Calculated properties

compound	system	theory	remark	activation barrier relative to the adsorbed state [eV]	transition state energy with respect to the isolated reactants [eV]	backward reaction barrier [eV]
clean Si(111)-2×2 adatom surface	reaction Al(CH3)3(g) → Al(CH3)2* + CH3* (dissociative adsorption; Al(CH3)2 goes to the Si rest atom and CH3 to the Si adatom) at an adatom and the nearest rest atom (bare Si and bare Si), surface supercell of 1.54 nm²	r²SCAN+rVV10	this method missed its lab check on barriers	0.20	-0.95	1.37